Within r2SCAN+rVV10, triclinic C17H15BrO2S [P-1] is found to have an energy separation between the two highest valence bands of 0.00 eV.
Mg6TiO8 [Fm-3m] was studied in r²SCAN, where its energy separation between the two highest valence bands equals 0.00 eV.
Within r²SCAN, Nb2Rh2InBi [I-42d] is found to have an energy separation between the two highest valence bands of 0.00 eV.
orthorhombic LaAs3O9 [Cmcm] was studied in r²SCAN, where its energy separation between the two highest valence bands equals 0.00 eV.